DFT results

formula  case  method  remark  initial-state chemical shift of the O 1s binding energy from its mean in the defect-free film [eV]  initial-state ΔBE(O 1s) vs. the same atom without the defect [eV]
amorphous InGaZnO4 (cooled at 3 K/ps)  O atom (bonded to 3 Ga and 1 Zn; 3.31 Å from the defect) at an O vacancy (charge 0; the missing O was bonded to 2 In and 1 Ga; nearest metals Ga at 1.6 Å, In at 1.8 Å, In at 2.4 Å, Ga at 3.3 Å and Zn at 3.4 Å)  r2SCAN meta-GGA  not checked against measurements; a learned potential made the glass; with the core hole its sign may differ  0.36  -0.20